Simulation summary

compound, case, functional, remark, "lg(r_net / s⁻¹) per site, competing pathways excluded, T = 150 °C", "lg(r_net / s⁻¹) per site, competing pathways excluded, T = 250 °C", "lg(r_net / s⁻¹) per site, competing pathways excluded, T = 350 °C"
a-SiO₂ slab with 4.1 surface OH per nm², "reaction O-H* + HfCp(NMe2)3 → O-Hf(C5H5)(NMe2)2* + HNMe2 (HfCp(NMe2)3 = (cyclopentadienyl)tris(dimethylamido)hafnium) at a full inhibitor layer of bis(dimethylamino)dimethylsilane (bound by SiMe2(NMe2)2 + H* → SiC4H12N* + C2H7N; 2.1 per nm²), 10 Pa gas pressure, 1.45 nm² cell", transition-state theory on HSE06-D3(BJ)//r2SCAN+rVV10, not checked against measurements; an unconfirmed saddle; includes a rearrangement of the surface; one patch of a glass that a learned potential made; the slab has a lower form; with estimated vibrations, -5.4, -5.4, -5.4